{"compound": "ZnSiN2 (zinc silicon nitride)", "space_group": "P3m1, #156", "method": "PET-OMAD-S (machine-learned potential)", "volume [Å^3/atom]": 10}
{"compound": "Hf1 P2 S6", "space_group": "Fdd2, #43", "system": "(001) plane strained biaxially by +1%, remaining dimensions unchanged", "method": "DFT-PBEsol", "hole effective mass (harmonic mean over directions) [m_0]": 1.528, "energy relative to the unstrained structure [meV per atom]": 0.168, "mean biaxial stress (tension positive) [GPa]": 0.198}
{"compound": "yttrium indium nitride Y3In5N8", "space_group": "Cmm2, #35", "system": "(001)-plane biaxial strain: +2.4%", "method": "GLLB-SC", "computed minimum vertical band gap [eV]": 1.738}
{"compound": "vanadium tin telluride VSnTe4", "space_group": "P2/m, #10", "system": "[100]–[010] shear strain: +1.5%", "method": "DFT (LDA)", "near-Fermi-level density of states (DOS, window half-width ≈ 0.4 eV) [states/eV per atom]": 0.807, "maximum local spin moment [Bohr magnetons]": 0.000}
{"compound": "lanthanum yttrium cobalt boride LaYCo8B2", "space_group": "P6/mmm, #191", "method": "DFT-PBE", "volume [Å^3/atom]": 13}
{"compound": "Cl3 Cs2 I3 Pb2", "space_group": "Pmm2, #25", "system": "under 0.5 GPa pressure", "method": "DFT-PBE", "unit-cell parameter a [Å]": 5.991, "unit cell dimension b [Å]": 8.473, "unit-cell edge length c [Å]": 8.639, "calculated density [g/cc]": 4.420, "average nearest-neighbor distance [Å]": 3.108, "minimum distance from I to its nearest neighbors [Å]": 3.071}
{"compound": "ordered Al0.75In0.25N", "space_group": "Cm, #8", "system": "ε_[010] = -1.5%, uniaxial", "method": "HSE06@PBE", "computed electronic band gap [eV]": 3.4}
{"compound": "lead niobium tin oxide Pb2NbSnO6", "space_group": "Pmm2, #25", "method": "DFT-PBEsol", "remark": "doubtful: it includes the strain energy of another functional's geometry", "E_form [eV atom⁻¹]": -1.8}